Computed values

Task: estimate the PBEsol+DMFT result for Sc substituting for Al in NiAl2O4 [I41/amd] (1 in 8).
Answer: largest screened d-shell local moment in the paramagnetic phase 1.919 Bohr magnetons and max. instantaneous d moment 1.942 Bohr magnetons

Q: What does LDA give for Ca2Ir4Ga3Sn intermetallic [No. 115]?
A: The electronic density of states near the Fermi level (within about 0.4 eV) is 0.417 states/eV per atom.

Q: What does r2SCAN give for neutral nitrogen on the sulfur site in NiC2N2S2 [No. 12] (supercell of 42 atoms)?
A: The total spin magnetic moment of the cell is 11 Bohr magnetons and the maximum spin magnetic moment on a single atom is 1.492 Bohr magnetons.

Q: What does PBEsol+D3(BJ) give for AuI [C2/m]?
A: The conduction-band effective mass is 0.29 m_0.